compound; system; method; remark; Ga 2p core-level shift (CLS) from the mean Ga binding energy in the pristine film [eV]
amorphous mixed oxide of indium, gallium and zinc in the atomic proportions 1:3:2; "Ga atom (with a share of the trapped electrons; neighbours O at 1.95, 1.95 and 1.98 Å; nearest metal Zn at 2.56 Å; 1.46 Å from the defect) at an O vacancy with one H 2.6 Å away (charge -1; as H on metal; the missing O was bonded to 1 Ga and 3 Zn; the metals nearest to the vacant site are Ga at 1.5 Å, Zn at 1.7 Å, Zn at 1.8 Å, Zn at 3.0 Å and Ga at 3.3 Å)"; HSE06 ΔSCF on r²SCAN geometries; "not checked against measurements; a learned potential made the glass; metals trap two of the electrons, and in HSE06 such forms are almost never as stable as charge +1; without the cell's charged background, about 0.2 eV higher per unit of positive charge"; -0.31